Computed values

| Compound | Case | Theory | Remark | Mean reaction energy (from zero up to this coverage) [eV] |
|---|---|---|---|---|
| initially bare wurtzite ZnO(10-10), after adsorbing 17.9 H per nm² | reaction H(g) → H(surface), 1.34 nm² cell | HSE06//r2SCAN+rVV10 | not checked against measurements; a rebuilt layer, which a real surface needn't reach | -2.45 |